| crystal | symmetry | method | result |
|---|---|---|---|
| Rh6Ga5Ge | Cmmm | DFT (r2SCAN) | average Bader charge of Rh -0.62 e; average Bader charge of Ga 0.65 e; average Bader charge of Ge 0.44 e |
| orthorhombic ordered Nb3In0.25Al0.75 | Pmmm, No. 47 | DFT (r2SCAN) | average Bader charge of Nb 0.11 e; average Bader charge of In -0.86 e; average Bader charge of Al -0.16 e |
| tetragonal Pd12CrSb3 | P4/mmm, No. 123 | DFT (r2SCAN) | average Bader charge of Cr 0.95 e; average Bader charge of Pd -0.24 e; average Bader charge of Sb 0.66 e |
| monoclinic Bi2Rb2S3F2 | C2/m, No. 12 | r2SCAN+rVV10 | average Bader charge of Rb 0.86 e; average Bader charge of Bi 1.53 e; average Bader charge of S -1.05 e; average Bader charge of F -0.80 e |
| hexagonal AlCuSm | P-62m, No. 189 | DFT (r2SCAN) | average Bader charge of Sm 1.36 e; average Bader charge of Cu -1.56 e; average Bader charge of Al 0.20 e |
| rhombohedral Zn6CuPd | R-3m, No. 166 | DFT (r2SCAN) | average Bader charge of Pd -0.69 e; average Bader charge of Cu -0.24 e; average Bader charge of Zn 0.16 e |
| orthorhombic Sr3Si5 | Fdd2, No. 43 | DFT (r2SCAN) | average Bader charge of Sr 1.37 e; average Bader charge of Si -0.82 e |
| Rb2NbBr6 | I4/mmm | r2SCAN+rVV10 | average Bader charge of Rb 0.87 e; average Bader charge of Nb 1.97 e; average Bader charge of Br -0.62 e |
| triclinic C12H12CuN8 | P-1, No. 2 | r2SCAN+rVV10 | average Bader charge of Cu 1.14 e; average Bader charge of C 0.17 e; average Bader charge of N -0.50 e; average Bader charge of H 0.07 e |
| Ho2Au2In | P4/mbm | DFT (r2SCAN) | average Bader charge of Ho 1.66 e; average Bader charge of Au -1.51 e; average Bader charge of In -0.30 e |
| monoclinic V2Ag2O7 | C2/m, No. 12 | DFT (r2SCAN) | average Bader charge of Ag 1.13 e; average Bader charge of V 2.27 e; average Bader charge of O -0.97 e |
| CsCo2As2 | I4/mmm | DFT (r2SCAN) | average Bader charge of Cs 0.72 e; average Bader charge of Co 0.13 e; average Bader charge of As -0.49 e |
| tetragonal CdAs2 | I4122, No. 98 | r2SCAN+rVV10 | average Bader charge of Cd 0.59 e; average Bader charge of As -0.29 e |
| MoNi2Rh | I-4m2 | DFT (r2SCAN) | average Bader charge of Mo 0.88 e; average Bader charge of Ni -0.16 e; average Bader charge of Rh -0.56 e |
| monoclinic EuLiBO3 | C2/m, No. 12 | DFT (r2SCAN) | average Bader charge of Li 0.91 e; average Bader charge of Eu 1.59 e; average Bader charge of B 2.36 e; average Bader charge of O -1.62 e |
| monoclinic Y6C2NTe3 | C2/m, No. 12 | DFT (r2SCAN) | average Bader charge of Y 1.79 e; average Bader charge of C -2.35 e; average Bader charge of N -2.02 e; average Bader charge of Te -1.35 e |